formula, space group, functional, result, experimental value
AlGeSbO6, P312, HSE06, calculated minimum direct energy gap 3.48 eV; ρ 6.13 g/cc; formation energy with respect to competing phases 56 meV per atom, -
selenium disulfide, P3̄m1, HSE06, calculated minimum direct energy gap 1.21 eV, -
tetragonal lead titanate, -, HSE06, calculated minimum direct energy gap 3.58 eV, -
gamma-copper(I) iodide, -, HSE06, calculated minimum direct energy gap 2.71 eV, band gap 2.95 eV (298 K)
YAgS₂, I4₁/amd, HSE06, calculated minimum direct energy gap 3.36 eV; ρ 4.88 g/cc; formation energy with respect to competing phases 24 meV per atom, -
BaSb₂O₄, P2₁/m, HSE06, calculated minimum direct energy gap 4.27 eV, -
CaPbPoTe, P4/mmm, HSE06, calculated minimum direct energy gap 0.97 eV, -
chalcopyrite copper aluminum ditelluride, -, HSE06, calculated minimum direct energy gap 2.20 eV; calculated band-gap energy (incl. SOC) 1.99 eV, "band gap 2.06 eV (approximate), band gap 2.06 eV (chalcopyrite, 300 K)"
Pb₅Re₂O₁₂, P1̄, r2SCAN+rVV10, calculated minimum direct energy gap 2.62 eV, -
RbSCN, Cm, HSE06, calculated minimum direct energy gap 5.36 eV, -
NaF₃, R3̄m, HSE06, calculated minimum direct energy gap 4.25 eV, -
ecandrewsite (zinc metatitanate), -, r2SCANh, calculated minimum direct energy gap 4.48 eV; ρ 5.23 g/cc, "band gap 3.06 eV, density 5.16 g/cm³"